* Se2S (space group C2): r²SCAN+rVV10 volume 26 Å³/atom